Relaxed structures from a DFT study of Al substituting for Co at the coincidence interface of Si-terminated CoSi2(111) with N-terminated wurtzite AlN(000-1)

They can include metastable forms and reference structures, such as a clean host or a free molecule. Learned potentials proposed many of the starting structures, and made any amorphous part.

A periodic cell (Al53Co35N52Si72), relaxed in r2SCAN with the first 53 atoms held:
212
Lattice="11.2757 0 0 -5.6379 9.765 0 -1.1469 0.1713 22.6088" pbc="T T T"
Co 1.336 0.037 0.411
Co 5.09 0.062 0.425
Co 3.143 3.246 0.444
Co -0.554 3.274 0.433
Co -2.417 6.636 0.377
Co 5.113 6.554 0.401
Co 3.284 9.759 0.373
Co 6.971 3.286 0.582
Si -0.534 5.492 1.172
Si 3.195 5.456 1.185
Si 1.358 8.713 1.197
Si 5.07 2.213 1.343
Si 8.859 2.172 1.307
Si 6.989 5.485 1.274
Si 5.119 8.709 1.316
Si -2.42 8.757 1.317
Si 1.305 2.182 1.351
N 0.176 6.709 19.482
N 4.488 2.232 19.63
N 7.559 2.936 19.614
N -0.649 3.712 19.625
N 2.351 4.533 19.625
N 5.415 5.24 19.62
N -2.798 5.924 19.609
N 3.19 7.514 19.621
N -2.012 8.928 19.637
N 0.988 9.7 19.614
N 9.715 0.719 19.677
N 1.488 1.466 19.693
N -5.023 8.213 19.681
Al 6.229 1.706 20.177
Al 4.09 4 20.186
Al 7.144 4.7 20.184
Al -1.04 5.482 20.207
Al 1.856 6.281 20.202
Al -0.272 8.388 20.196
Al 3.259 0.918 20.273
Al -1.973 2.517 20.271
Al 1.117 3.248 20.291
Al 4.889 6.96 20.266
Al -3.301 7.631 20.295
Al 2.716 9.279 20.291
Al 0.179 0.21 20.4
Si 0.177 4.501 22.486
Si -5.459 7.832 22.547
Si 2.111 7.807 22.468
Si -1.71 7.852 22.473
Si -1.66 1.294 22.553
Si 2.057 1.276 22.568
Si 5.848 1.311 22.583
Si 3.943 4.515 22.59
Si -3.594 4.557 22.588
Co 0.189 6.721 22.59
Si 8.865 0.022 2.745
Si -2.422 6.581 2.737
Si 1.358 6.56 2.709
Si 1.337 0.03 2.789
Si 5.089 0.046 2.774
Si -0.53 3.258 2.769
Si 3.2 3.258 2.803
Si 6.959 3.27 2.844
Si 5.096 6.568 2.751
Co -0.504 5.477 3.409
Co 3.209 5.47 3.45
Co 6.965 5.488 3.51
Co 1.34 8.712 3.473
Co 1.321 2.164 3.633
Co 5.075 2.176 3.637
Co 8.866 2.162 3.57
Co -2.416 8.727 3.577
Co 5.084 8.734 3.593
Si -2.395 4.391 4.104
Si 1.346 4.369 4.272
Si 5.079 4.389 4.286
Si -0.531 7.628 4.28
Si 3.204 7.626 4.323
Si -4.311 7.657 4.319
Si -0.55 1.102 4.431
Si 6.981 1.085 4.369
Si 3.189 1.095 4.451
Si -0.495 5.469 5.69
Si 3.206 5.456 5.741
Si 8.865 2.121 5.838
Si 6.939 5.545 5.752
Si 1.343 8.694 5.789
Si 1.323 2.112 5.931
Si 5.067 2.142 5.893
Si -2.423 8.704 5.854
Si 5.056 8.778 5.903
Co -2.424 4.397 6.322
Co 1.365 4.381 6.569
Co 5.093 4.402 6.633
Co -0.494 7.568 6.594
Co 3.163 7.6 6.634
Co -4.331 7.706 6.654
Co 7.027 1.072 6.814
Co 3.169 1.041 6.867
Co -0.61 1.117 6.959
Si 7.016 3.334 6.984
Si -0.555 3.374 7.08
Si -2.441 6.512 7.119
Si 3.187 3.256 7.246
Si 5.061 6.583 7.158
Si -0.551 9.728 7.248
Si 1.335 6.459 7.421
Si 3.176 9.613 7.599
Si -4.35 9.768 7.716
Si -2.342 4.323 8.575
Si 5.128 3.804 8.817
Si -0.604 7.236 8.842
Si 1.41 4.212 8.861
Si 3.181 7.245 8.905
Si -4.513 7.477 8.909
Si 6.765 0.326 8.995
Si -0.772 0.74 9.197
Al 7.257 2.649 9.274
Co -0.58 3.118 9.283
Co 5.078 5.954 9.294
Co 3.336 2.604 9.407
Co -2.565 6.326 9.358
Co -1.056 9.419 9.437
Co 1.434 6.233 10.091
Si 7.005 5.11 10.2
Co 2.889 9.145 10.155
Si 5.29 1.66 10.276
Si 3.478 4.662 10.342
Si -0.744 5.232 10.312
Co -4.775 9.53 10.252
Si 1.17 2.348 10.404
Si 9.151 2.138 10.506
Si 4.915 7.838 10.505
Si -2.913 8.141 10.524
Si 2.948 0.741 10.577
Si 0.595 8.344 10.551
N 6.044 1.777 12.041
N 7.068 4.804 12.039
N 3.957 4.152 12.112
N -1.041 5.363 12.136
N 1.08 3.047 12.153
N 1.898 6.205 12.221
N 4.954 7.163 12.205
N -0.087 8.465 12.238
N 2.774 9.264 12.25
N 0.235 0.192 12.313
N 9.226 2.387 12.254
N -3.123 7.771 12.293
N 3.21 0.942 12.369
Al 7.442 2.997 12.635
Al -0.659 3.601 12.723
Al 5.321 5.351 12.663
Al -2.79 5.954 12.662
Al 9.769 0.615 12.802
Al 4.391 2.352 12.764
Al 2.241 4.475 12.776
Al 0.224 6.672 12.779
Al 3.146 7.512 12.753
Al -4.923 8.28 12.833
Al 1.097 9.831 12.779
Al 1.474 1.38 12.933
Al -1.83 9.002 12.87
N 7.515 2.982 14.563
N -0.677 3.679 14.62
N 5.369 5.253 14.586
N -2.843 5.948 14.584
N 9.741 0.701 14.697
N 4.492 2.274 14.655
N 2.311 4.452 14.665
N 0.163 6.715 14.669
N 3.207 7.482 14.666
N -4.98 8.213 14.717
N -1.94 8.985 14.726
N 1.044 9.786 14.667
N 1.488 1.454 14.782
Al 6.228 1.759 15.246
Al -2.008 2.454 15.213
Al 4.067 4.016 15.246
Al 7.105 4.733 15.193
Al -1.126 5.434 15.209
Al 1.916 6.223 15.226
Al 4.95 6.994 15.245
Al 0.185 0.193 15.315
Al 3.233 0.976 15.297
Al 1.038 3.204 15.299
Al -3.253 7.701 15.258
Al -0.219 8.485 15.261
Al 2.782 9.241 15.252
N 6.237 1.73 17.14
N -1.993 2.464 17.123
N 4.082 3.993 17.143
N 7.119 4.717 17.105
N -1.123 5.44 17.092
N 1.927 6.229 17.109
N 4.949 6.985 17.147
N -0.251 8.479 17.13
N 2.773 9.244 17.147
N 0.181 0.205 17.202
N 3.221 0.961 17.184
N 1.054 3.216 17.179
N -3.281 7.701 17.152
Al 0.179 6.71 17.634
Al 4.502 2.232 17.738
Al 7.557 2.964 17.717
Al -0.684 3.708 17.731
Al 2.342 4.496 17.733
Al 5.395 5.241 17.724
Al -2.834 5.952 17.715
Al 3.208 7.493 17.723
Al -1.989 8.957 17.739
Al 1.035 9.725 17.724
Al 9.719 0.714 17.769
Al 1.48 1.459 17.788
Al -5.016 8.219 17.775
